tetragonal InGaPAs (P-4m2), neutral As on the P site (AsP) (next to 4 Ga), 32-atom supercell, referenced to the pure elements / PET-OMat-S (machine-learned potential) / formation enthalpy: 0.06 eV
monoclinic CaCu4Al8 (C2/m), substitutional Hg impurity at the Al site (HgAl) (14-fold site), 1-in-16 replacement / r2SCAN / unit-cell parameter a: 10.21 angstrom / b-axis length: 8.773 angstrom / unit cell dimension c: 5.151 angstrom / average distance from the dopant site to its 14 nearest neighbors: 2.932 angstrom / relative change in volume per atom: 1.464 %
monoclinic NiRhCo8Pt (Cm) / r2SCAN / D_calc: 10.77 g/cm^3 / mean distance to the closest neighbouring atom: 2.471 angstrom / unit-cell parameter a: 12.96 angstrom / b-axis length: 3.603 angstrom / unit cell dimension c: 5.661 angstrom / β (conventional cell): 105.0 °
trigonal W5MoN6 (P3m1), neutral vacancy on the N sublattice (VN) (site 2 of 6), 48-atom supercell, referenced to the pure elements / MACE-MPA-0 (machine-learned potential) / formation enthalpy: 1.97 eV